Simulation summary

LDA run on monoclinic aluminum niobate finished: calculated E_gap = 3.5 eV
HSE run on Au1 Ba1 Sb1 Sr1 in F-43m finished: calculated E_gap = 0.9 eV
HSE run on N2 Ta1 V1 in Pmm2 finished: calculated E_gap = 0.0 eV
GGA-PBEsol run on As1 Cd1 Ge1 Sb1 in Cc, same cell size and shape as CdSnAsSb finished: calculated E_gap = 0.0 eV
HSE run on ordered SiSe₁.₅S₀.₅ in C2 finished: calculated E_gap = 3.5 eV
r2SCAN+D4 run on H2 Se2 Sr1 in C2/m finished: calculated E_gap = 3.5 eV
GGA-PBEsol run on F1 In1 O3 Se1 in P2₁/m finished: calculated E_gap = 2.8 eV
optB86b-vdW run on Ca3 Sn2 Zn1 in P4/mmm finished: calculated E_gap = 0.0 eV
r2SCAN+D3(BJ) run on stibnite-type bismuth sulfide, -0.8% strain applied along the [001] axis finished: calculated E_gap = 1.6 eV; vs lab value: unstrained Bi2S3 (Pnma): band gap 1.3 eV (298 K)
LDA run on Cu1 Ir1 Mo1 W1 in F222 finished: calculated E_gap = 0.0 eV
HSE run on N6 Nb1 Zr5 in P4/mmm finished: calculated E_gap = 0.0 eV
HSE run on As2 Ba2 Mg2 O1 in I4/mmm finished: calculated E_gap = 0.9 eV